Calculations on TaCu5 (No. 123) with DFT (PBEsol) yield a D(E) averaged from about 0.2 eV below to about 0.2 eV above EF of 0.494 states/eV per atom, a ħω_p (directional average) of 6.418 eV, a Drude ħω_p (ab-plane component) of 6.987 eV, a c-axis Drude plasma frequency of 5.094 eV, a product of resistivity and electron mean free path, averaged over directions of 7.817 10⁻¹⁶ Ω m² and a basal-plane resistivity scaling figure of merit (ρ0λ) of 6.599 10⁻¹⁶ Ω m².
With r2SCAN+D4, we obtain for In4NAs3 (No. 160) (-2.4% biaxial strain in the (0001) plane) a D(E) averaged from about 0.2 eV below to about 0.2 eV above EF of 0.092 states/eV per atom, a ΔE vs. the undeformed cell of 11.50 meV atom⁻¹ and a mean biaxial stress (tension positive) of -3.171 GPa.
With optB88-vdW, we obtain for AgGaSe2 (No. 166) a D(E) averaged from about 0.2 eV below to about 0.2 eV above EF of 0.097 states/eV per atom.
Calculations on Ba2SrCaAu (No. 123) with HISS+SOC yield a D(E) averaged from about 0.2 eV below to about 0.2 eV above EF of 0.773 states/eV per atom.
Calculations on Ti3Ru (Fm-3m) with LAK (remark: doubtful: the cells may be in different spin or electronic states, so their differences needn't come from the stated change) yield a D(E) averaged from about 0.2 eV below to about 0.2 eV above EF of 1.784 states/eV per atom and a mean magnitude of the group velocity on the Fermi surface of 2.729 10⁵ m/s.
Calculations on ScTi5 (No. 189) (on the lattice of ScHf5) with LAK yield a D(E) averaged from about 0.2 eV below to about 0.2 eV above EF of 1.230 states/eV per atom.
With HSEsol, we obtain for Ti2ZnGe (No. 123) a D(E) averaged from about 0.2 eV below to about 0.2 eV above EF of 0.433 states/eV per atom, a mean magnitude of the group velocity on the Fermi surface of 5.641 10⁵ m/s, a polycrystalline shear modulus in the Voigt-Reuss-Hill approximation of 85.06 GPa, a Young's modulus E in the Hill approximation of 212.6 GPa, a C11 of 220.0 GPa and a C12 of 100.3 GPa.
With optB86b-vdW, we obtain for Si7C (No. 38) (+3.38% shear strain between [100] and [001]) a D(E) averaged from about 0.2 eV below to about 0.2 eV above EF of 0.087 states/eV per atom.
Calculations on YHfZr2 (No. 65) with OFR2 yield a D(E) averaged from about 0.2 eV below to about 0.2 eV above EF of 1.454 states/eV per atom and a mean magnitude of the group velocity on the Fermi surface of 3.801 10⁵ m/s.
Calculations on Hf2NiGa (No. 123) with r2SCAN+rVV10 yield a D(E) averaged from about 0.2 eV below to about 0.2 eV above EF of 0.797 states/eV per atom and a mean magnitude of the group velocity on the Fermi surface of 3.315 10⁵ m/s.
Calculations on Mg3Zr (No. 123) with DFT (r2SCAN) yield a D(E) averaged from about 0.2 eV below to about 0.2 eV above EF of 0.583 states/eV per atom, a mean magnitude of the group velocity on the Fermi surface of 5.210 10⁵ m/s, a polycrystalline shear modulus in the Voigt-Reuss-Hill approximation of 34.18 GPa, a Young's modulus E in the Hill approximation of 84.59 GPa, a C11 of 91.59 GPa and a C12 of 33.88 GPa.
With hybrid DFT (HSE06), we obtain for BaPtCu (No. 187) a D(E) averaged from about 0.2 eV below to about 0.2 eV above EF of 0.287 states/eV per atom and a mean magnitude of the group velocity on the Fermi surface of 8.159 10⁵ m/s.